{"formula": "MnAu6Ag2", "sg": "C2/m, monoclinic", "case": "+2.4% (100) biaxial strain", "xc": "GGA-PBEsol", "N(E) within ~0.2 eV of EF [states/eV per atom]": 0.317, "electron spin polarization in an energy window around EF [%]": -7.79, "maximum spin magnetic moment on a single atom [Bohr magnetons]": 4.088, "strain-induced change in total energy [meV per atom]": 11.00, "mean in-plane stress (negative in compression) [GPa]": 4.422}